{"compound": "Y3Ca(10-11) surface", "space_group": "P63/mmc", "system": "thickness t = 8.5 Å", "method": "PBEsol", "surface energy σ [J/m2]": 1.01}
{"compound": "NiSi2P3(100) surface", "space_group": "Imm2", "system": "thickness t = 5.2 Å", "method": "LDA", "remark": "doubtful: it includes the strain energy of another functional's geometry", "surface energy σ [J/m2]": 1.17}